crystal  system  functional  remark  O 1s BE shift (initial state only) vs. mean O BE of the defect-free film [eV]  O 1s binding energy shift without final-state effects, relative to the same atom in the absence of the defect [eV]
amorphous InGaZnO4  O atom (bonded to 1 In, 1 Ga and 2 Zn; 3.25 Å from the defect) at an O vacancy (charge +2; the missing O was bonded to 1 In and 2 Zn; nearest metals In at 2.2 Å, Zn at 2.4 Å, Zn at 2.5 Å, Ga at 2.7 Å and Ga at 2.8 Å)  DFT-r2SCAN  not checked against measurements; a learned potential made the glass; without the cell's charged background, about 0.2 eV higher per unit of positive charge; with the core hole its sign may differ  0.91  0.37
amorphous InGaZnO_x (In/Ga/Zn molar ratio 2/1/1)  O atom (bonded to 2 In and 1 Ga; 3.74 Å from the defect) at an O vacancy (charge 0; the missing O was bonded to 4 In; nearest metals In at 1.7 Å, In at 1.9 Å, In at 2.4 Å, In at 2.7 Å and In at 3.6 Å)  DFT-r2SCAN  not checked against measurements; a learned potential made the glass; with the core hole its sign may differ  -0.08  0.22
amorphous InGaZnO_x (In/Ga/Zn molar ratio 3/1/2)  O atom (bonded to 2 In and 2 Zn; 3.58 Å from the defect) at an O vacancy (charge +2; the missing O was bonded to 1 In, 1 Ga and 2 Zn; nearest metals Zn at 2.3 Å, In at 2.7 Å, Zn at 2.7 Å, Ga at 2.9 Å and Ga at 3.3 Å)  DFT-r2SCAN  not checked against measurements; a learned potential made the glass; without the cell's charged background, about 0.2 eV higher per unit of positive charge; with the core hole its sign may differ  0.37  -0.29
amorphous indium-zinc oxide (1:1 In:Zn)  O atom (bonded to 3 In and 1 Zn; 3.74 Å from the defect) at an O vacancy holding one H (charge +1; as H on metal; the missing O was bonded to 1 In and 3 Zn; nearest metals Zn at 1.9 Å, In at 1.9 Å, Zn at 2.1 Å, Zn at 2.6 Å and Zn at 3.3 Å)  DFT-r2SCAN  not checked against measurements; a learned potential made the glass; without the cell's charged background, about 0.2 eV higher per unit of positive charge; with the core hole its sign may differ  0.46  0.04
amorphous InGaZnO_x (In/Ga/Zn molar ratio 5/1/6)  O atom (bonded to 1 In and 3 Zn; 2.55 Å from the defect) at an O vacancy holding two H (charge +2; as one H on metal and a hydroxyl; the missing O was bonded to 1 In and 3 Zn; nearest metals Zn at 1.8 Å, In at 2.0 Å, Zn at 2.4 Å, Zn at 2.4 Å and In at 3.6 Å)  DFT-r2SCAN  not checked against measurements; a learned potential made the glass; includes a lasting rearrangement of the glass; without the cell's charged background, about 0.2 eV higher per unit of positive charge; with the core hole its sign may differ  0.15  0.21
amorphous In-Ga-Zn oxide (In:Ga:Zn = 1:1:2)  O atom (bonded to 1 In, 1 Ga and 2 Zn; 3.99 Å from the defect) at an O vacancy holding one H (charge +1; as H on metal; the missing O was bonded to 1 Ga and 2 Zn; nearest metals Zn at 1.7 Å, Zn at 1.8 Å, Ga at 2.6 Å, Zn at 3.1 Å and Ga at 3.2 Å)  DFT-r2SCAN  not checked against measurements; a learned potential made the glass; without the cell's charged background, about 0.2 eV higher per unit of positive charge; with the core hole its sign may differ  0.23  0.01
amorphous In-Ga oxide (In:Ga = 1:5)  O atom (bonded to 3 Ga; 2.72 Å from the defect) at an O vacancy (charge +2; the missing O was bonded to 4 Ga; nearest metals Ga at 2.2 Å, Ga at 2.2 Å, Ga at 2.5 Å, Ga at 2.7 Å and Ga at 3.5 Å)  DFT-r2SCAN  not checked against measurements; a learned potential made the glass; without the cell's charged background, about 0.2 eV higher per unit of positive charge; with the core hole its sign may differ  -0.21  0.19
amorphous gallium-zinc oxide (5:1 Ga:Zn)  O atom (bonded to 2 Ga and 1 Zn; 2.84 Å from the defect) at an O vacancy holding one H (charge +1; as H on metal; the missing O was bonded to 3 Ga; nearest metals Ga at 2.0 Å, Ga at 2.4 Å, Ga at 2.5 Å, Ga at 3.1 Å and Zn at 3.5 Å)  DFT-r2SCAN  not checked against measurements; a learned potential made the glass; without the cell's charged background, about 0.2 eV higher per unit of positive charge; with the core hole its sign may differ  0.21  0.32
amorphous InGaZnO_x (In/Ga/Zn molar ratio 1/3/6)  O atom (neighbours Zn at 1.90 Å (which has 3 O), Zn at 1.96 Å (4 O), Zn at 1.97 Å (4 O), Zn at 2.00 Å (4 O); 2.68 Å from the defect) at an O vacancy (charge +2; the missing O was bonded to 1 In and 2 Zn; nearest metals In at 2.1 Å, Zn at 2.3 Å, Zn at 3.0 Å, Ga at 3.3 Å and Zn at 3.4 Å)  DFT-r2SCAN  not checked against measurements; a learned potential made the glass; without the cell's charged background, about 0.2 eV higher per unit of positive charge; with the core hole its sign may differ  0.56  0.92
amorphous InGaZnO_x (In/Ga/Zn molar ratio 1/4/1)  O atom (bonded to 2 In and 1 Zn; to 2 In, 1 Ga and 1 Zn without the defect; 3.93 Å from the defect) at an O vacancy holding one H (charge -1; as H on metal; the missing O was bonded to 3 Ga; nearest metals Ga at 1.8 Å, Ga at 2.0 Å, Ga at 2.3 Å, In at 2.8 Å and Ga at 2.9 Å)  DFT-r2SCAN  not checked against measurements; a learned potential made the glass; metals trap two of the electrons, and in HSE06 such forms are almost never as stable as charge +1; includes a lasting rearrangement of the glass; without the cell's charged background, about 0.2 eV higher per unit of positive charge; with the core hole its sign may differ  -0.34  -0.58
amorphous InGaZnO_x (In/Ga/Zn molar ratio 4/2/3)  O atom (bonded to 1 In, 1 Ga and 2 Zn; 3.18 Å from the defect) at interstitial H (charge +1; as a hydroxyl; nearest metals Zn at 2.4 Å, Zn at 2.5 Å, Ga at 2.6 Å, In at 2.7 Å and In at 2.8 Å)  DFT-r2SCAN  not checked against measurements; a learned potential made the glass; without the cell's charged background, about 0.2 eV higher per unit of positive charge; with the core hole its sign may differ  0.38  0.10
amorphous InGaZnO_x (In/Ga/Zn molar ratio 1/1/4)  O atom (bonded to 2 In, 1 Ga and 1 Zn; 2.72 Å from the defect) at an O vacancy (charge +2; the missing O was bonded to 1 In, 1 Ga and 1 Zn; nearest metals In at 2.3 Å, Zn at 2.5 Å, Ga at 2.7 Å, In at 3.4 Å and In at 3.5 Å)  DFT-r2SCAN  not checked against measurements; a learned potential made the glass; without the cell's charged background, about 0.2 eV higher per unit of positive charge; with the core hole its sign may differ  0.33  -0.16